Simulation summary

Q: What does DFT-LDA give for In2Ga2PAs3 (Pm) (remark: doubtful: the gap is so narrow that the bands may be crossed or inverted)?
A: The calculated electronic band gap is 0.11 eV.